Computed values

Q: What does DFT-PBEsol give for calcium-site indium in triclinic CaC2N2S2 (P-1) (sublattice concentration 1/6) (remark: doubtful: it relaxed to a cell whose proportions differ from the given one's by over 8%)?
A: The net spin moment of the cell is 0.886 μB and the largest spin moment on one atom is 0.241 μB.

Task: estimate the DFT-r2SCAN result for tellurium-site iodine (site 2 of 3) in orthorhombic Hg3Zn2Te5 (F222) (sublattice concentration 1/15).
Answer: substitution energy 0.48 eV